| crystal | case | method | remark | result |
|---|---|---|---|---|
| rutile TiO2 with 2 Al for Ti and 1 O vacancy in 8 formula units | lowest arrangement found, (110) film strained 50% of the way to the lattice of RuO2, space group Cm | r2SCAN+rVV10 | not checked against measurements | elastic strain energy relative to the stress-free state 19.8 meV per formula unit; ⟨σ_∥⟩ (tension positive) 4.2 GPa; in-plane strain ε_a imposed through the basal lattice constant (tensile > 0) -0.75 %; c-parameter misfit strain imposed on the film plane (+ tensile, − compressive) 2.58 % |
| amorphous In-Ga mixed oxide with a molar In-to-Ga ratio of 3:1 | In atom (bonded to 6 O; 2.64 Å from the defect) at interstitial H (charge -1; as a hydroxyl; nearest metals In at 2.6 Å, In at 2.6 Å, In at 3.2 Å, Ga at 3.2 Å and In at 3.3 Å) | HSE06 on r2SCAN geometries | such values missed their lab check, which had only other elements; a learned potential made the glass; it may ionize in a larger cell; metals trap two of the electrons, and in HSE06 such forms are almost never as stable as charge +1 | ¹¹⁵In NQCC (C_Q) 141 MHz |
| (101) face of alpha-cristobalite SiO2 carrying 4.9 hydroxyls per square nanometre as single silanols | C atom (in a molecule with no bond to the surface; bonded to 3 H and Si; one of 3 alike) of intact adsorbed SiMe3(OEt), surface coverage 0.61 nm⁻² | PBEsol ΔSCF on r2SCAN+rVV10 geometries | not checked against measurements | core-level C 1s binding-energy shift (relative to C bonded to 3 H and Si in gaseous SiMe3(OEt)) -0.14 eV |
| m-HfO2 | H–O complex (H_i–O_i), charge state +1, at the O site coordinated by 3 Hf at 2.04–2.14 Å | r2SCAN | such values missed their lab check, which had only other elements; the frozen core may make Hf's shifts 10 to 20% too large | ΔE_B(Hf 4f) w.r.t. perfect bulk (initial-state approx., 1 atom, 1.7 Å from defect center) 0.46 eV; ΔE_B(Hf 4f) w.r.t. perfect bulk (initial-state approx., 1 atom, 2.2 Å from defect center) 0.45 eV; ΔE_B(Hf 4f) w.r.t. perfect bulk (initial-state approx., 1 atom, 2.4 Å from defect center) 0.39 eV; ΔE_B(Hf 4f) w.r.t. perfect bulk (initial-state approx., 1 atom, 3.5 Å from defect center) 0.44 eV; ΔE_B(Hf 4f) w.r.t. perfect bulk (initial-state approx., 1 atom, 4.1 Å from defect center) 0.19 eV |